Calculated properties

| crystal | symmetry | system | method | remark | result |
|---|---|---|---|---|---|
| Pt₂PdGe (platinum palladium germanide) | Fmmm | V_Pd⁰ center, 32-site supercell | r2SCAN | - | mean outward shift of the defect site's first shell of neighbours -0.069 Å; largest shift of a host atom 0.229 Å |
| CdHg5S6 | P1 | neutral Hg vacancy (site 3 of 3), 24-atom cell, from the pure elements | rVV10 | - | defect formation energy 2.35 eV |
| ScHfPt4In2 | P-6m2 | W substituting for Hf, 1 in 4 | r2SCAN | - | density of states within about 0.4 eV of the Fermi level 0.473 states/eV per atom |
| S₄Se₆Sn₃Ti₂ | Cm | freestanding sheet, layer number N = 1 | r2SCAN-L | doubtful | electron affinity 5.38 eV |
| ordered HfSe₁.₄Te₀.₆ | P3m1 | V_Te⁰ center (site 3 of 3), 45-site supercell | r2SCAN+D3(BJ) | - | density of states within about 0.4 eV of the Fermi level 0.285 states/eV per atom |
| NiCo₂Se₄ (nickel cobalt selenide) | I4₁/amd | Sb_Se center, site fraction 1/16 | PET-MAD-S 1.6 (machine-learned potential) | - | substitution energy 0.91 eV |
| Ti₂Ge (titanium germanide) | I4/mmm | - | r2SCAN+SOC | - | density of states within about 0.4 eV of the Fermi level 0.925 states/eV per atom |
| La2SiO5 | P21/c | Hf substituting for La (7-fold site), 1 in 8 | r2SCAN+D3(BJ)-ATM | doubtful: the result may have an error that comes from the set-up or the analysis | largest spin moment on one atom 0.071 μB |
| PdAg5 | Cmmm | (010) surface, 12.0 Å film | HSE12 | - | density of states within about 0.2 eV of the Fermi level 0.196 states/eV per atom |
| Pb3Hg3SeS5 | Cm | - | PET-OMAD-S (machine-learned potential) | - | volume 27.0 Å³/atom |
| TaW2Mo | F-43m | (110) surface, 4.5 Å film | r2SCAN | - | mean distance to the nearest neighbour 2.606 Å; distance between the film's outermost nuclei 2.338 Å; shortest distance between two atoms 2.575 Å |
| Rb₃KAg₂Sb₂ (rubidium potassium silver antimonide) | Pm | Ge_Sb center (site 2 of 2), site fraction 1/8 | PBEsol | - | net spin moment of the cell 1 μB; largest spin moment on one atom 0.222 μB |
| FeIn₂Se₄ (iron indium selenide) | I4̄2m | (101)-oriented surface, t_film = 5.1 Å | PBEsol | - | work function 4.89 eV |
| Ag₃GeSi₂Y₃ | P6̄2m | - | r2SCAN | - | volume 20.3 Å³/atom |
| MgS₂TeZn₂ | Imm2 | (100)-oriented surface, t_film = 6.0 Å | TASK | - | electron affinity 2.43 eV |
| intermetallic Rh₂PtSn | P4/mmm | Pt_Rh⁰ center, relative to the pure elements, supercell of 32 atoms | r2SCAN | - | defect formation energy -0.18 eV |
| CN | Pnnm | Be_N center, 6.25% Be doping | r2SCAN | - | lattice constant a 3.889 Å; lattice constant b 5.371 Å; lattice constant c 2.393 Å; mean distance from the doped site to its 3 nearest neighbours 1.686 Å; change in volume per atom 1.581 % |
| ThSi2-type Si₂Y | - | Ta_Y center, 5.56% Ta doping | r2SCAN | - | density of states within about 0.4 eV of the Fermi level 0.423 states/eV per atom |
| GaAlS₃ (gallium aluminum sulfide) | - | V_S⁰ center (next to 2 Al and 1 Ga) in a sheet, 20-site supercell | HSE06 | doubtful | ionization energy 6.41 eV |
| InAl3As3Sb | Cm | (010) surface, 8.3 Å film | r2SCAN+D3(BJ) | doubtful: it includes the strain energy of another functional's geometry | surface energy 0.81 J/m2 |
| 2H-Se₂V | P6₃/mmc | freestanding sheet, 3-layer slab | HSE06+D3(BJ) | - | ionization energy 5.91 eV |
| YAgSnTe3 | P21/m | (100) surface, 8.5 Å film | PET-OMAD-S (machine-learned potential) | - | surface energy 0.40 J/m2 |
| intermetallic Fe₂RhNi₉ | P4/mmm | V_Ni⁰ center (site 1 of 4), 48-site supercell | r2SCAN | - | density of states within about 0.4 eV of the Fermi level 0.809 states/eV per atom; spin polarisation near the Fermi level -62.66 %; net spin moment of the cell 54.21 μB; largest spin moment on one atom 3.134 μB |
| La₂Al₂Ge (lanthanum aluminum germanide) | Cmcm | - | r2SCAN+SOC | - | volume 25.9 Å³/atom |